Computed values

compound & symmetry & functional & remark & total (electronic + ionic) dielectric constant \\
\hline
tetragonal Ag₂MgSiSe₄ & I4̄2m & GGA-PBEsol & doubtful & 10 \\
rhombohedral ScYLa₂O₆ & R3 & GGA-PBEsol & - & 22 \\
RbKGeF6 & P3m1 & GGA-PBEsol & - & 8 \\
monoclinic ZnHgBe₂Se₄ & Cm & r2SCAN+D3(BJ) & - & 11 \\
Cs3RbBr4F4 & Amm2 & GGA-PBEsol & - & 10 \\
CsRbAgP & Ama2 & GGA-PBEsol & doubtful & 13 \\
orthorhombic TiZrHf₂O₈ & Imm2 & GGA-PBEsol & - & 58 \\
Cs2CaZn2SeS3 & Cm & GGA-PBEsol & - & 10 \\
TaSbO5 & Pmc21 & GGA-PBEsol & doubtful: a reported test of magnetic order or of stability may not show what is said of it & 26 \\
orthorhombic PtK₂IBr₃ & Amm2 & GGA-PBEsol & doubtful & 6 \\
Zn2HfO4 & Pbam & GGA-PBEsol & - & 26 \\
tetragonal AlCdZnAgS₄ & I4̄ & GGA-PBEsol & - & 9 \\